When a neutral Nb vacancy in TiNbC [R-3m] (24-atom cell, from the pure elements) is calculated with PET-MAD-S 1.6 (machine-learned potential), the energy of formation is 4.75 eV. When Al(Ga)[0] in AlGaZnSc [Pmmm] (32-atom cell, from the pure elements) is calculated with PBEsol, the energy of formation is 0.18 eV. We ran HSE06 on V(F)[0] in ZrAgCsF6 [P312] (54-atom cell, from the pure elements) (remark: doubtful: it includes the strain energy of another functional's geometry) and found that its energy of formation is 5.43 eV. When a neutral Pb vacancy (site 2 of 3) in MgPb6S7 [P-1] (28-atom cell, from the pure elements) is calculated with HSE06 (remark: doubtful: it includes the strain energy of another functional's geometry), the energy of formation is 2.77 eV. When V(Ge)[0] (site 3 of 3) in orthorhombic strontium digermanide (24-atom cell, Ge-rich) is calculated with r²SCAN, the energy of formation is 1.42 eV. When Te(Se)[0] (site 2 of 3) in ordered ZnS0.2Se0.6Te0.2 [Cm] (30-atom cell, from the pure elements) is calculated with r2SCAN+SOC (remark: doubtful: it includes the strain energy of another functional's geometry), the energy of formation is 0.75 eV. We ran r²SCAN on Ta(Rh)[0] in Rh2V3Ta3 [R32] (32-atom cell, from the pure elements) and found that its energy of formation is 1.74 eV. We ran LDA on V(Zn)[0] (site 1 of 3) in ordered Cd0.2Hg0.2Zn0.6Te [P1] (30-atom cell, from the pure elements) (remark: doubtful: it includes the strain energy of another functional's geometry) and found that its energy of formation is 2.15 eV. When a neutral Mg vacancy in MgHgTe2 [P-4m2] (32-atom cell, from the pure elements) is calculated with MACE-MPA-0 (machine-learned potential), the energy of formation is 2.31 eV. When a neutral As vacancy (site 2 of 5) in Ga6Al2P3As5 [Pm] (32-atom cell, from the pure elements) is calculated with SevenNet-l3i5 (machine-learned potential), the energy of formation is 3.14 eV. When Ga(Mo)[0] in Ga6MoHf [P4/mmm] (32-atom cell, from the pure elements) is calculated with HSE06 (remark: doubtful: it includes the strain energy of another functional's geometry), the energy of formation is 1.49 eV. When Se(Te)[0] (site 1 of 2) in ordered Sc3SiTe1.5Se0.5 [P-1] (36-atom cell, from the pure elements) is calculated with PBEsol, the energy of formation is -0.84 eV. When a neutral Li-on-Cd antisite (site 3 of 3) in RbLiCd3O4 [Cm] (27-atom cell, from the pure elements) is calculated with PBEsol+D3 (remark: doubtful: it includes the strain energy of another functional's geometry), the energy of formation is 0.04 eV. We ran r2SCAN+D3(BJ) on Se(Te)[0] (next to 1 Hf and 2 Ta) in TaHfSe2Te2 [P-1] (24-atom cell, from the pure elements) and found that its energy of formation is -0.78 eV. When V(Zn)[0] (site 1 of 3) in Zn3CdMg2S6 [Cm] (48-atom cell, from the pure elements) is calculated with MACE-MPA-0 (machine-learned potential), the energy of formation is 3.12 eV. We ran r2SCAN+SOC on Zr(Mo)[0] in In3MoZr4 [P4/mmm] (32-atom cell, from the pure elements) and found that its energy of formation is 0.70 eV. When Au(Ga)[0] (4-fold site) in Ga2ZnAuCa [Imm2] (25-atom cell, from the pure elements) is calculated with r²SCAN, the energy of formation is 0.03 eV. When V(Ge)[0] (site 2 of 2) in ZrGe5N8 [I-4] (28-atom cell, from the pure elements) is calculated with PBEsol (remark: doubtful: the cell, or its vacuum, may be too small for this result), the energy of formation is 6.07 eV. When Ga(i)[0] in GaIr2LaGe [P4/nmm] (30-atom cell, from the pure elements) is calculated with r2SCAN+SOC (remark: doubtful: it includes the strain energy of another functional's geometry), the energy of formation is 2.90 eV. We ran LAK on V(O)[0] (next to 2 Ge and 1 Pd) in a sheet of Pd2GeO6 (27-atom cell, from the pure elements) (remark: doubtful: it includes the strain energy of another functional's geometry) and found that its energy of formation is 2.49 eV. When H(i)[0] in Bi3In13 [Amm2] (32-atom cell, Bi-rich) is calculated with LDA (remark: doubtful: it includes the strain energy of another functional's geometry), the energy of formation is 0.30 eV. We ran AM05 on a neutral Y-on-La antisite in LaYAl2 [Fm-3m] (32-atom cell, from the pure elements) (remark: doubtful: it includes the strain energy of another functional's geometry) and found that its energy of formation is -0.05 eV. When Sn(Ca)[0] in Sn2Zn2Ca [P4/nmm] (30-atom cell, from the pure elements) is calculated with LDA (remark: doubtful: it includes the strain energy of another functional's geometry), the energy of formation is 2.52 eV. When N(i)[0] in In3AgAuPdY3 [P3] (27-atom cell, from the pure elements) is calculated with PBEsol, the energy of formation is -0.07 eV. When V(Ba)[0] in Nb4Ba3O12 [Im-3m] (38-atom cell, from the pure elements) is calculated with r²SCAN, the energy of formation is 4.33 eV. When V(In)[0] in rock salt indium arsenide (32-atom cell, As-rich) is calculated with r²SCAN (remark: doubtful), the energy of formation is 1.38 eV. When Ge(Sn)[0] (site 1 of 3) in Sn4Au3Ba2Ge [P-4m2] (30-atom cell, from the pure elements) is calculated with PET-OMat-S (machine-learned potential), the energy of formation is 0.34 eV. We ran r²SCAN on In(i)[0] in ordered In0.8Al0.2Sb [I-4] (40-atom cell, from the pure elements) (remark: doubtful) and found that its energy of formation is 1.80 eV. We ran PBEsol on a neutral Ga-on-Al antisite (site 1 of 2) in In3GaAl2As6 [Cm] (36-atom cell, from the pure elements) and found that its energy of formation is 0.27 eV. When V(B)[0] in Al2PdFe2B2 [Cmmm] (35-atom cell, from the pure elements) is calculated with MACE-MPA-0 (machine-learned potential), the energy of formation is 0.08 eV. When V(Te)[0] (site 3 of 3) in W3NbS5Te3 [P3m1] (36-atom cell, from the pure elements) is calculated with SCAN (remark: doubtful: it includes the strain energy of another functional's geometry), the energy of formation is 1.14 eV. When V(Hf)[0] in Hf2CSi [P63/mmc] (32-atom cell, from the pure elements) is calculated with optB88-vdW (remark: doubtful: it includes the strain energy of another functional's geometry), the energy of formation is 4.78 eV.